Calculated properties

Calculations on K interstitial in a-Ta3N5 (charge state q = +1, arithmetic mean over cells) with r2SCAN (remark: a learned potential made the glass) yield a Bader atomic charge of K at the migration starting point of 0.80 e, a total spin magnetic moment at the initial NEB endpoint of 0.0 μB, a distance from K to its nearest atom at the start of migration of 2.50 Å and a deformation energy of the glass, initial site of the hop of 0.17 eV.